{"formula": "monoclinic HfO₂(010) between molybdenum(110) electrodes", "case": "added Al atom (bonded to 1 O at 1.93 Å and 8 Mo at 2.71 to 3.14 Å; in the electrode's outer plane) at Al on Mo's site (in the electrode's outer plane) in a stack", "xc": "LAK ΔSCF on r2SCAN geometries", "remark": "atoms' shifts narrowly missed their lab check; one small model of the interface; the oxide's binding energies are probably too high", "Al 2p XPS peak position in binding energy (EF = 0, calibrated to one measured peak) [eV]": 72.88}
{"formula": "reaction Hf(cyclo[CCHCHCHCH])(N(CH3)2)3* → Hf(N(CH3)2)3* + cyclo[CCHCHCHCH]* on Si-terminated HfSi(210) (axes b < c < a)", "xc": "r2SCAN+rVV10//rev-vdW-DF2", "remark": "this method puts whole depositions too far uphill; an adsorbate's ring lies on the surface, and has nearly left its metal", "ΔE_rxn (species adsorbed separately) [eV]": -0.36}
{"formula": "amorphous mixed oxide of indium, gallium and zinc in the atomic proportions 3:1:1", "case": "Ga atom (bonded to 4 O; 3.13 Å from the defect) at interstitial H (charge -1; as a hydroxyl; nearest metals Ga at 2.4 Å, Zn at 2.5 Å, In at 2.6 Å, In at 2.8 Å and In at 2.9 Å)", "xc": "r²SCAN", "remark": "such values missed their lab check; a learned potential made the glass; it may ionize in a larger cell; metals trap two of the electrons, and in HSE06 such forms are almost never as stable as charge +1; includes a lasting rearrangement of the glass", "nuclear quadrupole coupling constant C_Q of ⁷¹Ga [MHz]": -12.4, "EFG asymmetry parameter η": 0.56}
{"formula": "a rearranged form of hydroxylated hexagonal La2O3(0001), with OH, after adsorbing 5.0 HF per nm²", "case": "1.20 nm² cell", "xc": "r2SCAN+rVV10", "remark": "a rebuilt layer, which a real surface needn't reach", "broken back-bond count per simulation cell": 9}
{"formula": "H out-diffusion at the Si-terminated MnP-type RhSi(011) surface", "case": "axes b < a < c, the most weakly bound atom of an adsorbed layer of 10.1 H atoms/nm² (8 per cell), with the others left on the surface, from its most stable site up to 2.15 Å deep to that on the surface, no tunneling", "xc": "rev-vdW-DF2 + harmonic transition-state theory", "remark": "not checked against measurements", "log₁₀(k/s⁻¹) at 200 °C": 11.2, "log₁₀(k/s⁻¹) at 300 °C": 11.5, "log₁₀(k/s⁻¹) at 400 °C": 11.8}
{"formula": "the reactant complex of the gas-phase oxidative addition IrCl3 + CH3OH → IrH(CH3O)Cl3", "case": "triplet", "xc": "r2SCAN-D4//ωB97X-D3(BJ)", "remark": "not checked against measurements; strong spin-orbit coupling is left out", "relative enthalpy at 298 K (vs. separated reactants) [kJ/mol]": -116.8}
{"formula": "monoclinic HfO2", "sg": "P21/c", "case": "Sc on Hf's site next to a vacancy of O, on the O site with 4 Hf neighbours at a mean 2.20 Å, net spin 0 μB at charge -1 and 1 μB at charge -2", "xc": "HISS + one-dimensional multiphonon theory with HSE06 coupling", "remark": "the pair isn't bound at some charges; such values missed their lab check badly, and real capture can be far faster", "direct multiphonon-emission cross section for conduction-band electron capture at 300 K, q = -1 [cm²]": 4.7e-18}
{"formula": "AlCpCl2 adsorbed on Al-terminated D023-ZrAl3(110)", "xc": "optB88-vdW//rev-vdW-DF2", "remark": "the same calculation in rev-vdW-DF2 missed its lab check", "surface binding energy of the adsorbate, Eb (negative if bound) [eV]": -2.33, "ΔE_form (ref. Al(s), CH₄(g), HCl(g), H₂(g)) [eV]": 1.09}
{"formula": "pristine Mo(110)", "case": "Cl atom (bonded to W, and to 3 Mo of the surface; one of 2 alike) of intact adsorbed WCl5, coverage 0.89 per nm²", "xc": "r2SCAN ΔSCF on r2SCAN+rVV10 geometries", "remark": "its lab check passed, but had no case like this; at best metastable, as a reacted form is lower", "Cl 2p3/2 core-level binding energy (CLBE, Fermi-level reference, aligned to one measured peak) [eV]": 199.48}
{"formula": "Q³ α-cristobalite SiO₂(101) surface (4.9 SiOH nm⁻²)", "case": "band of the Si-O stretch of OH bonded to Si (mixed with the bend of OH bonded to Si; motion of the slab's own bonds; the higher in wavenumber of 2 such; one mode per cell) at the reacting site after the step O-Hf(C5H5)(NMe2)2* → O-HfH(C5H5)(NMe2)* + MeN=CH2 (earlier: HfCp(NMe2)3 binds at O-H and loses NMe2 as HNMe2), 1.6 nm² cell", "xc": "GGA-PBEsol", "remark": "such values missed their lab check in r2SCAN+rVV10; the product may have lower forms", "harmonic frequency ω [cm-1]": 975}
{"formula": "Si-substituted Hf₀.₇₅Zr₀.₂₅O₂ with the tetragonal P42/nmc structure and an Si cation fraction of 6.25%", "case": "stress-free, one quasi-random Hf23Zr7Si2O64 cell", "xc": "LDA", "remark": "the same calculation in r2SCAN+rVV10 missed its lab check; the tetragonal cell is distorted, and is tetragonal only on average", "ΔE relative to the polar Pca2_1 phase [meV per formula unit]": -18.2}
{"formula": "normal Si-Si bond with an extra H atom near the interface of SiO₂ on the (001) face of relaxed Si₀.₂₅Ge₀.₇₅", "case": "0.7 Å into the Si0.25Ge0.75 from interface 2", "xc": "HISS", "remark": "one site in one model; not checked against measurements", "ΔE(passivation) with H₂ molecules as the source or sink of atoms, for εF at midgap in Si₀.₂₅Ge₀.₇₅ (negative values exothermic) [eV]": 0.99}
{"formula": "the reaction IrCp(CO)2* → Ir(cyclo[CCHCHCHCH])(CO)2* + H* on Ir(100)", "xc": "r2SCAN+rVV10//rev-vdW-DF2", "remark": "the same calculation in rev-vdW-DF2 missed its lab check; an adsorbate's ring lies on the surface, and has nearly left its metal; it probably has a faster way to split", "forward activation barrier from the adsorbed reactant [eV]": 0.60}
{"formula": "transformation of Mo(O)₂(OH)(NHMo(O)₂(OH)) into Mo(O)₂(OH)(NH₂) and Mo(O)₂(OH)₂ by reaction with H₂O under aqueous conditions", "case": "undissociated molecules at 1 mol/L in pure water, no explicit solvent", "xc": "LC-ωPBE-D3(BJ)/SMD//B3LYP-D4", "remark": "checked against only a few measurements", "reaction free energy at 25 °C [kJ/mol]": -65.4}
{"formula": "fluorinated (110) surface of rutile SnO₂ bearing 9.3 F atoms per nm²", "case": "ligand transfer F* + HBr → Br* + HF, which hands Br to a top Sn atom (originally bonded to 5 O and 1 F), 1.29 nm² cell", "xc": "transition-state theory on RPBE//r2SCAN+rVV10", "remark": "r2SCAN+rVV10 missed its lab check on barriers; sensitive to the slab's thickness", "log10(rate/s⁻¹) per free site, from the gas at 1 Torr and 150 °C": -11.1, "log10(rate/s⁻¹) per free site, from the gas at 1 Torr and 250 °C": -8.5, "log10(rate/s⁻¹) per free site, from the gas at 1 Torr and 350 °C": -6.8}
{"formula": "regular Si-O bond near the interface of HfO₂ on Si(001)", "case": "0.1 Å into the Si from interface 2, the lower (001) face of Si against HfO2, total charge 0, reaction: Si-O + H2 → Si-H + H-O", "xc": "HSE06 + transition-state theory with a kT/h prefactor", "remark": "one path at one site in one model; the products have a lower arrangement; not checked against measurements", "log10(k_reverse [s⁻¹]) at 125 °C, incl. ZPE": 4.7, "log10(k_reverse [s⁻¹]) at 400 °C, incl. ZPE": 8.3}
{"formula": "bare (100)-oriented TiC surface", "case": "ordered monolayer of the amine C8H19N (R-NH2 → RNH2*, R = octyl), 3.57 molecules per nm², 1 per cell", "xc": "rev-vdW-DF2", "remark": "not checked against measurements", "energy change per molecule on reaction of the gas with the uncoated surface (negative if energy is released) [eV]": -1.47, "monolayer formation energy per unit area from the uncoated surface and the gas (negative if favourable) [eV/nm²]": -5.2, "work function of the bare surface [eV]": 4.68}
{"formula": "the aqueous cleavage of the Si-Si bond of SiH(SiH3)2-SiH3 (a cluster model of silicon) by water", "case": "no further explicit waters, etchant at 1 mol/L, direct path with no adduct", "xc": "PBE0-D3(BJ)/SMD//B3LYP-D4", "remark": "this method missed its lab check; the change with temperature is unreliable", "common logarithm of the transition-state theory (TST) rate per bond per second in pure water at 80 °C": -14.6, "common logarithm of the transition-state theory (TST) rate per bond per second in pure water at 160 °C": -10.3}
{"formula": "baddeleyite (zirconia)", "case": "Cl dopant on an O site complexed with the H interstitial (Cl_{O}–Hᵢ), charge -1, spin 1/2, on the O site with 3 Zr at a mean 2.09 Å, about C1 symmetry, nucleus: O with 4 Zr at 2.12 to 2.27 Å, 2.12 Å from the atom with the most spin", "xc": "HSE", "oxygen-17 hyperfine interaction tensor eigenvalue closest to zero [MHz]": 6.47, "¹⁷O HFC principal value Aii (second largest in magnitude) [MHz]": 8.79, "principal component of A(¹⁷O) with the largest absolute value [MHz]": -10.9, "core spin-polarisation contribution to A_iso(¹⁷O) [MHz]": 2.93}
{"formula": "Be substituted at the Ru position in non-crystalline Ru₅₀Ta₅₀", "case": "mean over sites", "xc": "r²SCAN", "remark": "not checked against measurements; a learned potential made the glass; only 2 sites gave a value", "substitution energy with bulk Be and bulk Ru as reference states [eV]": -0.12}
{"formula": "amorphous mixed oxide of indium, gallium and zinc in the atomic proportions 2:3:1", "case": "Ga atom (with a share of the trapped electrons; neighbours O at 1.87, 1.87 and 1.88 Å; nearest metal In at 2.66 Å; 1.64 Å from the defect) at an O vacancy (charge 0; the missing O was bonded to 2 In and 2 Ga; nearest metals Ga at 1.6 Å, In at 1.8 Å, In at 2.5 Å, Ga at 2.8 Å and Zn at 2.9 Å)", "xc": "HSE06 ΔSCF on r2SCAN geometries", "remark": "not checked against measurements; a learned potential made the glass", "Ga 2p core-level binding energy shift relative to the Ga average in the defect-free film [eV]": -0.24}
{"formula": "amorphous In-Ga-O with In:Ga = 1:5", "case": "Ga atom (bonded to 4 O; 3.55 Å from the defect) at interstitial H (charge +1; as a hydroxyl; nearest metals Ga at 2.3 Å, In at 2.6 Å, Ga at 2.7 Å, In at 2.9 Å and In at 2.9 Å)", "xc": "r²SCAN", "remark": "such values missed their lab check; a learned potential made the glass", "nuclear quadrupole coupling constant C_Q of ⁷¹Ga [MHz]": 32.9, "EFG asymmetry parameter η": 0.20}
{"formula": "Si vacancy near the Si/Si₀.₇₅Ge₀.₂₅(001) interface, with the Si pseudomorphic", "case": "2.0 Å into the Si from interface 1, at a site bonded to 4 Si", "xc": "TASK", "remark": "one site in one model; a nearby site is lower; a lower state of another sort isn't counted; the same calculation in HSE06 missed its lab check", "thermodynamic charge-state transition energy (0/-1) from the valence band top of Si₀.₇₅Ge₀.₂₅ [eV]": 0.42, "thermodynamic charge-state transition energy (-1/-2) from the valence band top of Si₀.₇₅Ge₀.₂₅ [eV]": 0.57}
{"formula": "monoclinic gallium oxide", "case": "Ca dopant on a Ga site (Ca_{Ga}), charge +1, spin 1, on the Ga site with 6 O at a mean 2.00 Å, about C1 symmetry, nucleus: Ga with 4 O at 1.81 to 1.88 Å, 3.59 Å from the atom with the most spin", "xc": "HSE", "remark": "the isotropic part lacks core polarization", "isotropic hf interaction constant a of ⁶⁹Ga [MHz]": -30.4, "b(⁶⁹Ga) (axial hf term, A∥ = a + 2b) [MHz]": -0.42}